When Ti3Ir2In3 (10-10) (space group P-62m, No. 189) (19.0 Å slab) is calculated with HSE06, the DOS within ~0.2 eV of E_F is 0.341 states/eV per atom.